First-principles data

Compound  Space group  Method  Volume [Å³ per atom]
ZrHfN  Cmmm  hybrid DFT (HSE06)  16